Compound; Symmetry; Method; Distance to the next valence band [eV]
C9H11FN2O3; P-1, no. 2; r2SCAN+rVV10; 0.17
DyN6Sm5; C2/m, no. 12; DFT-r2SCAN; 0.00
Y2O2Te; P63/mmc; DFT-r2SCAN; 0.00
RbLa2NbO6; C2/m; DFT-r2SCAN; 0.00